First-principles data

Formula & Space group & System & Theory & Result \\
\hline
(010)-oriented ordered PtGe₀.₅Si₀.₅ surface & No. 11 & film 7.3 angstroms in thickness & DFT (PBE) & average nearest-neighbour interatomic distance 2.421 Å; distance between the top and bottom atomic planes of the slab 5.912 Å; smallest interatomic separation 2.374 Å \\
GeSiO4 & P21 & (001) surface, 21.1 Å film & HSE06@PBE & EA 4.52 eV \\